Crystal  System  Theory  Remark  d_min(H–host) [angstrom]  Number of nearest neighbours of H
an extra H atom in amorphous Ta50Si20N30  mean over cells, at the highest saddle of the easiest endless path  r²SCAN  a learned potential made the glass  1.72  2.7